Simulation summary

At the r²SCAN level, ScHfSnC (space group P63mc) shows an elastic tensor component C<sub>11</sub> of 250 GPa, an elastic tensor component C<sub>12</sub> of 63.5 GPa, an elastic tensor component C<sub>13</sub> of 59.4 GPa, an elastic tensor component C<sub>33</sub> of 236 GPa and an elastic tensor component C<sub>44</sub> of 76.5 GPa.